(221) Co₃Si surface in Cmcm, #63 | r2SCAN | vacuum work function 5.0 eV
(150) KMoReO₇ surface in Cmc2₁, #36 | r2SCAN+U+rVV10 | γ_surf 0.4 J m⁻²
Ti2CoAl3 in P4/mmm | r2SCAN | mass density 4.50 g/cm^3 | energy relative to competing phases 39 meV per atom | cohesive energy Ec 4.62 eV/atom | Fermi-level density of states 0.52 per eV per atom
Zn5O4F2 in Cm | r2SCAN | magnetization M 0.0 Bohr magnetons per atom
Ca₂Y₃Ge₃ in P6₃/mcm, #193 | r2SCAN | mean formation energy of a set of vacancies 2.07 eV
Sr₅CdP₂F in I4/mcm, #140 | r2SCAN | magnetization M 0.0 Bohr magnetons per atom
RhSiTe in P2₁/c, #14 | r2SCAN+rVV10 | magnetization M 0.0 Bohr magnetons per atom
Te₂₀O₄₁ in P1, #1 | r2SCAN | G-modulus 23 GPa | Young's modulus 52 GPa